* reaction Ni(CH3CH(CH2)CH3)(tmeda)Cl* → Ni(CH3C(CH2)CH3)(tmeda)Cl* + H* on Al-terminated Ni2Al3(10-11), tmeda: tetramethylethylenediamine: r2SCAN+rVV10//rev-vdW-DF2 (remark: the same calculation in rev-vdW-DF2 missed its lab check; may include the slab's own magnetism; further bonds break past the saddle) energy barrier for the surface reaction from the adsorbed initial state 0.97 eV
* reaction Ru(dmbd)(CO)2* → Ru(CO)2* + dmbd* on Al/Ru-terminated RuAl(110), dmbd: 2,3-dimethylbutadiene: r2SCAN+rVV10//rev-vdW-DF2 (remark: the same calculation in rev-vdW-DF2 missed its lab check; the saddle is mainly another motion than the bond's breaking; the slab's lower magnetic state isn't used) energy barrier for the surface reaction from the adsorbed initial state 1.13 eV
* the reaction SiClF3* → SiClF2* + F* on Si-terminated ZrSi2(021) (axes c < a < b): r2SCAN+rVV10//rev-vdW-DF2 (remark: the same calculation in rev-vdW-DF2 missed its lab check; the saddle is mainly another motion than the bond's breaking) energy barrier for the surface reaction from the adsorbed initial state 0.38 eV, transition-state energy referenced to the vapor-phase reactant 0.10 eV
* the reaction CH2CCH* → CH2CC* + H* on Al/Cu-terminated η2-CuAl(001) (axes b < c < a): r2SCAN+rVV10//rev-vdW-DF2 (remark: the same calculation in rev-vdW-DF2 missed its lab check) energy barrier for the surface reaction from the adsorbed initial state 1.32 eV
* breakup of the adsorbed Ir(hfac)(CO)2 complex into surface-bound Ir(CO)2 and hfac fragments on the iridium (100) surface, hfac: hexafluoroacetylacetonate: r2SCAN+rVV10//rev-vdW-DF2 (remark: the same calculation in rev-vdW-DF2 missed its lab check; the barrier may be too low, as DFT didn't follow the whole path; it probably has a faster way to split) energy barrier for the surface reaction from the adsorbed initial state 1.06 eV, transition-state energy referenced to the vapor-phase reactant -3.18 eV
* dissociation of adsorbed RuO4 into adsorbed RuO3 and O on CH3-precovered Ru(0001) (5.9 CH3 per nm²), simulation cell of 1.02 nm² in the surface plane: rev-vdW-DF2 (remark: this method missed its lab check on clean surfaces' barriers; an adsorbed state may be short-lived; it may split as it lands) energy barrier for the surface reaction from the adsorbed initial state 0.10 eV
* the reaction MoO2Cl2* → MoOCl2* + O* on Mo(321) precovered with 7.2 CH3 per nm², 1.11 nm² cell: optB88-vdW//rev-vdW-DF2 (remark: the same calculation in rev-vdW-DF2 missed its lab check on clean surfaces' barriers; the layer rearranges into a higher form than its reference, and a lower one may exist; the saddle has no imaginary mode on a rigid slab; the search may have missed a lower arrangement of the layer) energy barrier for the surface reaction from the adsorbed initial state 0.38 eV
* surface reaction in which Rh(chd)* splits into Rh(cyclo[CH2CHCHCHCHCH])* and H* on a Rh(100) slab, chd: 1,3-cyclohexadiene: r2SCAN+rVV10//rev-vdW-DF2 (remark: the same calculation in rev-vdW-DF2 missed its lab check) energy barrier for the surface reaction from the adsorbed initial state 0.79 eV
* reaction Ni(CH2CHCH2)2* → Ni(CH2CHCH2)* + CH2CHCH2* on Ni-terminated δ-Ni2Si(100) (axes b < a < c) precovered with 6.7 CH3 per nm², simulation cell of 1.05 nm² in the surface plane: rev-vdW-DF2 (remark: this method missed its lab check on clean surfaces' barriers; the layer rearranges into a higher form than its reference, and a lower one may exist; DFT didn't follow the whole path) energy barrier for the surface reaction from the adsorbed initial state 1.55 eV, transition-state energy referenced to the vapor-phase reactant 1.06 eV
* dissociation of adsorbed SiH2I2 into SiH2I* and I* on Si-terminated MoSi2(112) (tetragonal phase) bearing 1.8 C6H6 per nm², simulation cell of 1.65 nm² in the surface plane: optB88-vdW//rev-vdW-DF2 (remark: the same calculation in rev-vdW-DF2 missed its lab check on clean surfaces' barriers) energy barrier for the surface reaction from the adsorbed initial state 0.37 eV, transition-state energy referenced to the vapor-phase reactant -0.48 eV
* surface decomposition of PtO(cod)* to Pt(cod)* + O* on Pt(111), cod: 1,5-cyclooctadiene: rev-vdW-DF2 (remark: this method missed its lab check) energy barrier for the surface reaction from the adsorbed initial state 0.12 eV
* dissociation of adsorbed cyclo[C(CH3)(SiCl3)CHCHCHCH] into adsorbed methylcyclopentadienyl (MeCp) and adsorbed SiCl3 on the Sc/Si-terminated (010) surface of ScSi, with lattice axes c < a < b: rev-vdW-DF2 (remark: this method missed its lab check; the path may rise further; the barrier may be far too high, as the path may not begin at the reactant's lowest pose; only an estimate, as no saddle converged) energy barrier for the surface reaction from the adsorbed initial state 0.26 eV, transition-state energy referenced to the vapor-phase reactant -1.22 eV
* reaction Ti(CH3)2Cp2* → Ti(CH2)(CH3)Cp2* + H* on Si-terminated C54-TiSi2(111) precovered with 5.5 I per nm², simulation cell of 1.82 nm² in the surface plane: rev-vdW-DF2 (remark: this method missed its lab check on clean surfaces' barriers; the surface itself rearranges; the layer rearranges into a higher form than its reference, and a lower one may exist) energy barrier for the surface reaction from the adsorbed initial state 1.40 eV
* reaction Si3H8* → SiH3SiH2SiH2* + H* on Si-terminated NbSi2(10-12) precovered with 7.8 CH3O per nm², simulation cell of 1.53 nm² in the surface plane: RPBE//rev-vdW-DF2 (remark: the surface itself rearranges; an adsorbed state may be short-lived; it may split as it lands; the barrier may be too high, as the path starts above the reactants' lowest state; the layer rearranges into a higher form than its reference, and a lower one may exist; the reactant is unbound in this method, so this means little) energy barrier for the surface reaction from the adsorbed initial state 2.77 eV
* reaction SiH3CH3* → CH3* + SiH3* on Si-terminated MnP-type RhSi(011) (axes b < a < c) precovered with 4.4 PF3 per nm², simulation cell of 1.58 nm² in the surface plane: optB88-vdW//rev-vdW-DF2 (remark: the same calculation in rev-vdW-DF2 missed its lab check on clean surfaces' barriers; only an estimate, as no saddle converged) energy barrier for the surface reaction from the adsorbed initial state 2.50 eV, reverse barrier height, E_b,rev, from products at infinite separation on the surface 2.66 eV, transition-state energy referenced to the vapor-phase reactant 2.07 eV
* the reaction Hf(CpH)(NH2)* → Hf(CpH)* + NH2* on Hf/N-terminated HfN(100): optB88-vdW//rev-vdW-DF2 (remark: the same calculation in rev-vdW-DF2 missed its lab check) energy barrier for the surface reaction from the adsorbed initial state 1.20 eV